Simulation summary

ReMo$_{3}$S$_{8}$ [P$\bar{6}$m2]
functional: PBE+D3(BJ)
average volume per atom: 17 Å^3/atom

VTiO$_{4}$ [P$\bar{4}$2$_{1}$m], +0.5% (001) biaxial strain
functional: DFT (PBE)
average volume per atom: 10 Å^3/atom